Computed values

Compound  Space group  System  Theory  Remark  Result
tungsten carbide  P6$_{3}$mc, No. 186  +3.6% isotropic strain within the (0001) plane  rSCAN  -  DOS near E$_{F}$ (about ±0.2 eV) 0.391 states/eV per atom
lanthanum yttrium carbide (La$_{3}$YC)  Pm$\bar{3}$m, No. 221  -  DFT (PBEsol)  -  DOS near E$_{F}$ (about ±0.2 eV) 1.621 states/eV per atom
simple cubic antimony  -  -  PBE+D3(BJ)  doubtful  DOS near E$_{F}$ (about ±0.2 eV) 0.476 states/eV per atom
YFeSi  P4/nmm  -  r2SCAN meta-GGA  -  DOS near E$_{F}$ (about ±0.2 eV) 0.791 states/eV per atom
Al-Cu compound AlCu  Cmmm, No. 65  -  vdW-DF-C09  -  DOS near E$_{F}$ (about ±0.2 eV) 0.272 states/eV per atom; Fermi velocity averaged over the Fermi surface 8.401 10⁵ m/s
gallium titanium oxide (GaTiO$_{3}$)  R$\bar{3}$, No. 148  -  DFT (PBE)  -  DOS near E$_{F}$ (about ±0.2 eV) 0.595 states/eV per atom
half-Heusler DyNiSb  -  -  DFT-LDA  -  DOS near E$_{F}$ (about ±0.2 eV) 3.547 states/eV per atom; Fermi velocity averaged over the Fermi surface 0.318 10⁵ m/s; spin polarization near E$_{F}$ -96.98 %; maximum local spin moment 4.719 μB
manganese bismuth  P6$_{3}$/mmc, No. 194  pressure: 6 GPa  DFT (PBEsol)  doubtful: the average over energy may be far from the value at the Fermi level itself, and can even change the other way  DOS near E$_{F}$ (about ±0.2 eV) 0.664 states/eV per atom; Fermi velocity averaged over the Fermi surface 4.424 10⁵ m/s; spin polarization near E$_{F}$ -13.92 %
PdNiSi2  Pmn21  on the lattice of PdNiGe2  DFT (PBEsol)  -  DOS near E$_{F}$ (about ±0.2 eV) 0.278 states/eV per atom
Mn-Fe-Ni compound MnFeNi$_{6}$  P4/mmm, No. 123  +1.5% isotropic strain within the (100) plane  r2SCAN meta-GGA  -  DOS near E$_{F}$ (about ±0.2 eV) 0.481 states/eV per atom; spin polarization near E$_{F}$ -35.18 %; maximum local spin moment 3.619 μB
MoCSi  I4mm, No. 107  -  optB88-vdW  -  DOS near E$_{F}$ (about ±0.2 eV) 0.633 states/eV per atom; Fermi velocity averaged over the Fermi surface 4.544 10⁵ m/s
Rb2CrF6  Fm-3m  +1% biaxial strain in the (001) plane  DFT (PBE)  doubtful: the average over energy may be far from the value at the Fermi level itself, and can even change the other way  DOS near E$_{F}$ (about ±0.2 eV) 0.834 states/eV per atom
Ti$_{4}$VCN$_{4}$  R3m, No. 160  -  r2SCAN meta-GGA  -  DOS near E$_{F}$ (about ±0.2 eV) 0.455 states/eV per atom
titanium vanadium silicide (TiVSi$_{4}$)  F222, No. 22  -3.6% isotropic strain within the (100) plane  DFT (PBE)  -  DOS near E$_{F}$ (about ±0.2 eV) 0.281 states/eV per atom; total energy per atom referenced to zero strain 47.60 meV/atom; half-trace of the in-plane stress tensor (compression negative) -16.83 GPa
palladium monogermanide  Pmma, No. 51  -  DFT (PBE)  -  DOS near E$_{F}$ (about ±0.2 eV) 0.359 states/eV per atom
WIn2B2  Imm2  on the lattice of WAl2B2  DFT (PBEsol)  doubtful  DOS near E$_{F}$ (about ±0.2 eV) 0.076 states/eV per atom
bismuth ruthenium iron oxide (Bi$_{2}$RuFeO$_{6}$)  C2/m, No. 12  -  DFT (PBE)  -  DOS near E$_{F}$ (about ±0.2 eV) 0.546 states/eV per atom; spin polarization near E$_{F}$ -52.68 %; maximum local spin moment 3.320 μB
delta2-molybdenum mononitride  -  shear strain of +6.75% between the [11$\bar{2}$0] and [0001] directions  DFT-LDA  -  DOS near E$_{F}$ (about ±0.2 eV) 0.473 states/eV per atom; Fermi velocity averaged over the Fermi surface 6.704 10⁵ m/s; total energy per atom referenced to zero strain 42.70 meV/atom; shear stress τ 20.57 GPa
NbSiCSn  Pmm2  -  DFT (PBE)  -  DOS near E$_{F}$ (about ±0.2 eV) 0.626 states/eV per atom; Fermi velocity averaged over the Fermi surface 3.230 10⁵ m/s
BaSiN2  P-6m2  -  r²SCAN+rVV10  -  DOS near E$_{F}$ (about ±0.2 eV) 0.391 states/eV per atom; Fermi velocity averaged over the Fermi surface 6.189 10⁵ m/s
mercurous iodide  F$\bar{4}$3m, No. 216  -  rev-vdW-DF2  -  DOS near E$_{F}$ (about ±0.2 eV) 0.829 states/eV per atom; Fermi velocity averaged over the Fermi surface 3.594 10⁵ m/s; E − E(I4/mmm) 330.3 meV/atom
TaVCSi  R3m  -  DFT (PBE)  -  DOS near E$_{F}$ (about ±0.2 eV) 0.906 states/eV per atom
niobium aluminum carbide (Nb$_{5}$Al$_{2}$C$_{3}$)  R$\bar{3}$m, No. 166  -  DFT (PBE)  -  DOS near E$_{F}$ (about ±0.2 eV) 0.303 states/eV per atom
MnP-type nickel monosilicide  Pnma, No. 62  -0.5% isotropic strain within the (001) plane  DFT-LDA  -  DOS near E$_{F}$ (about ±0.2 eV) 0.255 states/eV per atom